Calculated properties

optB88-vdW gives a neutral Sn_Se center in Sn2TiSe6 (space group R-3) (relative to the pure elements, supercell of 36 atoms) (remark: doubtful: it includes the strain energy of another functional's geometry) a formation energy of -0.2 eV.

HSE06@PBE predicts that a (100)-oriented slab of Ga2InP2As (~8 Å thick, indexed on the ordered crystal's axes, outermost As replaced by N) has an electron affinity of 4.0 eV.

r2SCAN+D3(BJ) predicts that As substituting for S (site 3 of 4) in Mo3ReS8 (space group Pmm2) (6.25% As) has a lattice constant a of 3.174 Å, a lattice constant b of 12.36 Å, a lattice constant c of 5.482 Å, a mean distance from the doped site to its 3 nearest neighbours of 2.538 Å and a change in volume per atom of 0.664 %.

DFT (PBEsol) predicts that a (0 1 0)-oriented ordered Hf0.5Ti0.5Si surface (space group Pmc21) (10.2 Å slab) has a mean distance to the nearest neighbour of 2.500 Å, a distance between the film's outermost nuclei of 9.274 Å and a shortest distance between two atoms of 2.377 Å.

DFT-LDA gives MnAsO4 (manganese(III) arsenate) (space group Cmcm) a magnetic moment of 0.7 μB/atom.

DFT (PBE) gives the (001) surface of HfGeO4 (space group P2/c) (9.9 Å film) an ionization potential of 5.7 eV.

RPBE gives a neutral V_Na center (site 1 of 2) in NaO (sodium peroxide) (space group P-62m) (supercell of 36 atoms) a net spin moment of the cell of 1 μB and a largest spin moment on one atom of 0.158 μB.

HSE06@PBE predicts that Pb2MoWO8 (space group I-4) has a calculated band gap of 4.0 eV.

DFT (PBE) predicts that AlCu (space group P4/mmm) has a density of states within about 0.2 eV of the Fermi level of 0.320 states/eV per atom and a mean Fermi velocity of 9.929 10⁵ m/s.

HSE06@PBE predicts that the (100) surface of Ga2AlAs2Sb (space group Pmn21) (6.2 Å film) has a calculated band gap of 0.7 eV.

PW91 gives a sheet of NaGaO2 a calculated band gap of 0.6 eV.

DFT (PBEsol) predicts that a B_C center (next to 1 Nb and 3 Si) in NbSi2C3 (space group P3m1) (site fraction 1/12) has a substitution energy of 1.0 eV.

DFT (PBE) gives a (11-20)-oriented slab of TaVC2 (t_film ≈ 9 Å, surface ∥ parent {110}_cubic, outermost V → Hf) a mean distance to the nearest neighbour of 2.126 Å, a height between the outermost atoms of 7.841 Å and a distance from a replaced site to the nearest atom of the rest of the film of 2.188 Å.

DFT (PBEsol) gives a (110)-oriented slab of ZnSe (zinc selenide) (around 10 angstroms thick, outermost selenium swapped out for oxygen) an ionization potential of 5.3 eV.

DFT (PBE) gives Si3GeSn2 (space group P3m1) a volume of 26 Å³/atom.

DFT (PBE) gives a (11-20)-oriented Al3CuTi surface (space group P3m1) (8.3 Å slab) a density of states within about 0.2 eV of the Fermi level of 0.702 states/eV per atom.